Relaxed structures from a DFT study of AlH2 adsorbed on Al-terminated D023-ZrAl3(110)

They can include metastable forms and reference structures, such as a clean host or a free molecule. Learned potentials proposed many of the starting structures, and made any amorphous part.

A slab (Al67H2Zr18), relaxed in rev-vdW-DF2 with the first 48 atoms held:
87
Lattice="12.1265 0 0 -0.2084 12.1247 0 0 0 25" pbc="T T F"
Al 6.063 0 6
Al 0.993 1.01 6
Al 8.05 2.021 6
Al 2.979 3.031 6
Al 10.036 4.042 6
Al 4.966 5.052 6
Al -0.104 6.062 6
Al 6.952 7.073 6
Al 1.882 8.083 6
Al 8.938 9.094 6
Al 3.869 10.104 6
Al 10.925 11.114 6
Al 3.529 0.505 7.417
Zr 10.662 1.439 7.417
Zr 5.437 2.602 7.417
Al 0.444 3.537 7.417
Al 7.502 4.546 7.417
Zr 2.508 5.481 7.417
Zr 9.41 6.644 7.417
Al 4.416 7.579 7.417
Al 11.474 8.588 7.417
Zr 6.481 9.523 7.417
Zr 1.256 10.685 7.417
Al 8.389 11.62 7.417
Al 6.063 0 8.834
Al 0.993 1.01 8.834
Al 8.05 2.021 8.834
Al 2.979 3.031 8.834
Al 10.036 4.042 8.834
Al 4.966 5.052 8.834
Al -0.104 6.062 8.834
Al 6.952 7.073 8.834
Al 1.882 8.083 8.834
Al 8.938 9.094 8.834
Al 3.869 10.104 8.834
Al 10.925 11.114 8.834
Zr 3.451 0.581 10.25
Al 10.584 1.516 10.25
Al 5.515 2.525 10.25
Zr 0.522 3.46 10.25
Zr 7.423 4.623 10.25
Al 2.43 5.558 10.25
Al 9.488 6.567 10.25
Zr 4.495 7.502 10.25
Zr 11.396 8.665 10.25
Al 6.403 9.599 10.25
Al 1.334 10.608 10.25
Zr 8.467 11.543 10.25
Al 8.048 2.026 11.585
Al 10.037 4.045 11.585
Al 12.021 6.061 11.585
Al 1.887 8.083 11.574
Al 3.873 10.111 11.618
Al 5.859 12.122 11.594
Al 1.011 1.02 11.721
Al 2.968 3.016 11.725
Al 4.977 5.063 11.719
Al 6.927 7.052 11.744
Al 8.954 9.102 11.708
Al 10.915 11.102 11.714
Zr 10.66 1.453 13.049
Zr 2.497 5.484 13.049
Zr 6.478 9.551 13.026
Zr 5.447 2.601 13.065
Zr 9.403 6.651 13.067
Zr 1.259 10.669 13.053
Al 4.438 7.553 13.311
Al 3.488 0.536 13.446
Al 0.51 3.47 13.423
Al 7.431 4.612 13.413
Al 11.413 8.644 13.39
Al 8.475 11.565 13.364
Al 6.102 0.033 14.245
Al 8.06 2.027 14.24
Al 10.035 4.045 14.241
Al 12.008 6.051 14.237
Al 1.835 8.056 14.22
Al 3.773 10.057 14.386
Al 1.009 1.01 14.544
Al 2.974 3.021 14.549
Al 8.965 9.085 14.533
Al 10.921 11.104 14.54
Al 4.974 5.104 14.557
Al 6.933 7.088 14.6
Al 6.025 9.682 15.774
H 4.245 9.731 16.035
H 6.526 9.961 17.264

A slab (Al67H2Zr18), relaxed in rev-vdW-DF2 with the first 48 atoms held:
87
Lattice="12.1265 0 0 -0.2084 12.1247 0 0 0 25" pbc="T T F"
Al 6.063 0 6
Al 0.993 1.01 6
Al 8.05 2.021 6
Al 2.979 3.031 6
Al 10.036 4.042 6
Al 4.966 5.052 6
Al -0.104 6.062 6
Al 6.952 7.073 6
Al 1.882 8.083 6
Al 8.938 9.094 6
Al 3.869 10.104 6
Al 10.925 11.114 6
Al 3.529 0.505 7.417
Zr 10.662 1.439 7.417
Zr 5.437 2.602 7.417
Al 0.444 3.537 7.417
Al 7.502 4.546 7.417
Zr 2.508 5.481 7.417
Zr 9.41 6.644 7.417
Al 4.416 7.579 7.417
Al 11.474 8.588 7.417
Zr 6.481 9.523 7.417
Zr 1.256 10.685 7.417
Al 8.389 11.62 7.417
Al 6.063 0 8.834
Al 0.993 1.01 8.834
Al 8.05 2.021 8.834
Al 2.979 3.031 8.834
Al 10.036 4.042 8.834
Al 4.966 5.052 8.834
Al -0.104 6.062 8.834
Al 6.952 7.073 8.834
Al 1.882 8.083 8.834
Al 8.938 9.094 8.834
Al 3.869 10.104 8.834
Al 10.925 11.114 8.834
Zr 3.451 0.581 10.25
Al 10.584 1.516 10.25
Al 5.515 2.525 10.25
Zr 0.522 3.46 10.25
Zr 7.423 4.623 10.25
Al 2.43 5.558 10.25
Al 9.488 6.567 10.25
Zr 4.495 7.502 10.25
Zr 11.396 8.665 10.25
Al 6.403 9.599 10.25
Al 1.334 10.608 10.25
Zr 8.467 11.543 10.25
Al 6.059 0 11.588
Al 8.047 2.031 11.586
Al 10.048 4.043 11.569
Al 12.018 6.06 11.601
Al 1.884 8.078 11.586
Al 3.87 10.106 11.587
Al 1.011 1.028 11.719
Al 2.964 3.019 11.726
Al 4.97 5.062 11.716
Al 6.929 7.054 11.741
Al 8.945 9.102 11.712
Al 10.925 11.116 11.692
Zr 10.652 1.455 13.049
Zr 5.438 2.588 13.049
Zr 9.422 6.622 13.04
Zr 1.272 10.678 13.046
Zr 2.493 5.491 13.061
Zr 6.479 9.527 13.07
Al 3.464 0.567 13.41
Al 0.491 3.487 13.427
Al 7.418 4.602 13.35
Al 4.461 7.524 13.392
Al 11.39 8.678 13.354
Al 8.446 11.582 13.41
Al 6.058 0.003 14.247
Al 8.037 2.028 14.242
Al 10.011 4.019 14.214
Al 1.875 8.089 14.243
Al 3.876 10.105 14.242
Al -0.092 6.084 14.257
Al 1.008 1.024 14.543
Al 2.966 3.021 14.547
Al 4.981 5.068 14.538
Al 10.942 11.14 14.487
Al 6.91 7.083 14.559
Al 8.903 9.156 14.655
Al 9.51 6.835 15.808
H 9.355 8.621 16.234
H 9.612 6.255 17.291

A slab (Al67H2Zr18), relaxed in rev-vdW-DF2 with the first 48 atoms held:
87
Lattice="12.1265 0 0 -0.2084 12.1247 0 0 0 25" pbc="T T F"
Al 6.063 0 6
Al 0.993 1.01 6
Al 8.05 2.021 6
Al 2.979 3.031 6
Al 10.036 4.042 6
Al 4.966 5.052 6
Al -0.104 6.062 6
Al 6.952 7.073 6
Al 1.882 8.083 6
Al 8.938 9.094 6
Al 3.869 10.104 6
Al 10.925 11.114 6
Al 3.529 0.505 7.417
Zr 10.662 1.439 7.417
Zr 5.437 2.602 7.417
Al 0.444 3.537 7.417
Al 7.502 4.546 7.417
Zr 2.508 5.481 7.417
Zr 9.41 6.644 7.417
Al 4.416 7.579 7.417
Al 11.474 8.588 7.417
Zr 6.481 9.523 7.417
Zr 1.256 10.685 7.417
Al 8.389 11.62 7.417
Al 6.063 0 8.834
Al 0.993 1.01 8.834
Al 8.05 2.021 8.834
Al 2.979 3.031 8.834
Al 10.036 4.042 8.834
Al 4.966 5.052 8.834
Al -0.104 6.062 8.834
Al 6.952 7.073 8.834
Al 1.882 8.083 8.834
Al 8.938 9.094 8.834
Al 3.869 10.104 8.834
Al 10.925 11.114 8.834
Zr 3.451 0.581 10.25
Al 10.584 1.516 10.25
Al 5.515 2.525 10.25
Zr 0.522 3.46 10.25
Zr 7.423 4.623 10.25
Al 2.43 5.558 10.25
Al 9.488 6.567 10.25
Zr 4.495 7.502 10.25
Zr 11.396 8.665 10.25
Al 6.403 9.599 10.25
Al 1.334 10.608 10.25
Zr 8.467 11.543 10.25
Al 6.058 0.001 11.582
Al 8.054 1.996 11.584
Al 10.038 4.045 11.605
Al 12.014 6.064 11.587
Al 1.878 8.08 11.589
Al 3.867 10.102 11.585
Al 1.008 1.023 11.725
Al 2.965 3.011 11.723
Al 4.973 5.049 11.717
Al 6.935 7.071 11.72
Al 8.955 9.096 11.724
Al 10.912 11.1 11.722
Zr 5.445 2.563 13.048
Zr 1.27 10.671 13.046
Zr 10.658 1.456 13.05
Al 7.483 4.507 13.102
Zr 2.518 5.48 13.059
Zr 9.395 6.619 13.099
Zr 6.481 9.542 13.058
Al 3.465 0.559 13.417
Al 0.527 3.469 13.405
Al 4.488 7.508 13.411
Al 11.414 8.639 13.411
Al 8.467 11.564 13.393
Al 8.067 1.988 14.247
Al -0.092 6.059 14.238
Al 1.89 8.084 14.242
Al 3.865 10.1 14.24
Al 5.863 12.109 14.238
Al 10.066 4.016 14.273
Al 1.009 1.019 14.547
Al 4.985 5.031 14.545
Al 8.979 9.154 14.531
Al 10.934 11.115 14.529
Al 2.969 3.011 14.555
Al 6.923 7.336 14.712
Al 7.527 5.047 15.649
H 7.221 6.727 16.281
H 7.89 4.261 16.982

A slab (Al67H2Zr18), relaxed in rev-vdW-DF2 with the first 48 atoms held:
87
Lattice="12.1265 0 0 -0.2084 12.1247 0 0 0 25" pbc="T T F"
Al 6.063 0 6
Al 0.993 1.01 6
Al 8.05 2.021 6
Al 2.979 3.031 6
Al 10.036 4.042 6
Al 4.966 5.052 6
Al -0.104 6.062 6
Al 6.952 7.073 6
Al 1.882 8.083 6
Al 8.938 9.094 6
Al 3.869 10.104 6
Al 10.925 11.114 6
Al 3.529 0.505 7.417
Zr 10.662 1.439 7.417
Zr 5.437 2.602 7.417
Al 0.444 3.537 7.417
Al 7.502 4.546 7.417
Zr 2.508 5.481 7.417
Zr 9.41 6.644 7.417
Al 4.416 7.579 7.417
Al 11.474 8.588 7.417
Zr 6.481 9.523 7.417
Zr 1.256 10.685 7.417
Al 8.389 11.62 7.417
Al 6.063 0 8.834
Al 0.993 1.01 8.834
Al 8.05 2.021 8.834
Al 2.979 3.031 8.834
Al 10.036 4.042 8.834
Al 4.966 5.052 8.834
Al -0.104 6.062 8.834
Al 6.952 7.073 8.834
Al 1.882 8.083 8.834
Al 8.938 9.094 8.834
Al 3.869 10.104 8.834
Al 10.925 11.114 8.834
Zr 3.451 0.581 10.25
Al 10.584 1.516 10.25
Al 5.515 2.525 10.25
Zr 0.522 3.46 10.25
Zr 7.423 4.623 10.25
Al 2.43 5.558 10.25
Al 9.488 6.567 10.25
Zr 4.495 7.502 10.25
Zr 11.396 8.665 10.25
Al 6.403 9.599 10.25
Al 1.334 10.608 10.25
Zr 8.467 11.543 10.25
Al 8.053 2.018 11.615
Al 10.036 4.049 11.582
Al 12.017 6.063 11.585
Al 1.882 8.089 11.585
Al 3.861 10.103 11.582
Al 5.859 12.122 11.617
Al 1.011 1.029 11.721
Al 2.975 3.018 11.724
Al 4.979 5.056 11.723
Al 6.934 7.054 11.721
Al 8.94 9.09 11.702
Al 10.928 11.113 11.702
Zr 10.656 1.481 13.011
Zr 2.49 5.499 13.039
Zr 6.44 9.528 13.011
Zr 5.464 2.576 13.07
Zr 9.402 6.657 13.079
Zr 1.242 10.693 13.08
Al 8.46 11.551 13.097
Al 3.46 0.571 13.425
Al 0.509 3.495 13.402
Al 7.434 4.613 13.424
Al 4.46 7.514 13.402
Al 11.344 8.716 13.516
Al 10.041 4.061 14.228
Al 12.018 6.089 14.232
Al 1.855 8.087 14.233
Al 3.848 10.098 14.229
Al 8.074 2.01 14.329
Al 5.866 12.101 14.331
Al 1.001 1.063 14.534
Al 2.976 3.036 14.538
Al 4.961 5.055 14.538
Al 6.899 7.063 14.533
Al 8.835 9.056 14.63
Al 10.957 11.219 14.63
Al 8.405 11.593 15.728
H 8.507 9.862 16.155
H 10.138 11.533 16.152
